First-principles data

With WC, we obtain for GePb2C2Sn [Imm2] (remark: doubtful: it includes the strain energy of another functional's geometry) a formation energy per atom of 1.03 eV/atom. Calculations on rhombohedral Cu₄Co [R3̄m, rhombohedral] with PET-OMat-S (machine-learned potential) yield a formation energy per atom of 0.06 eV/atom. Calculations on hexagonal WSTe [P6̄m2, hexagonal] with PBE+D3(BJ) yield a formation energy per atom of -0.43 eV/atom. With PBE+U, we obtain for triclinic MnK₄Si₂O₇ [P1̄, triclinic] a formation energy per atom of -2.54 eV/atom.